With MS1, we obtain for the (0 0 1) facet of low-temperature orthorhombic sodium cyanide (space group Pmmn) (slab thickness = 14.6 Å) an E_vac − E_CBM of 2.4 eV.